(110) surface of germanium with every outermost atom terminated by a single hydrogen atom, etch step (*Ge)(*GeH)2Ge• + PF5(g) → (*Ge)(*GeH)2GeF + PF4(g) (the dangling bond taking F from PF5), periodic slab with a lateral area of 1.36 nm² by rev-vdW-DF2//r²SCAN+rVV10 (remark: r2SCAN+rVV10 missed its lab check on barriers; a state is metallic, and so sensitive to the k-mesh; semilocal DFT tends to lower or remove radicals' barriers) => forward barrier from the adsorbed state 0.83 eV, effective barrier (largest energy rise from an earlier to a later state along the pathway, including desorption) 1.02 eV
clean AlSb(110), reaction PH3(g) → PH2* + H* (dissociative adsorption; PH2 goes to the Al atom and H to the Sb atom) at two bonded surface atoms (bare Al and bare Sb), 1.61 nm² cell by ωB97M-V//r²SCAN+rVV10 (remark: r2SCAN+rVV10 missed its lab check on barriers) => E_a (relative to the adsorbed state) 1.66 eV, ΔE‡ measured from the infinitely separated reactants 0.70 eV, backward reaction barrier 0.90 eV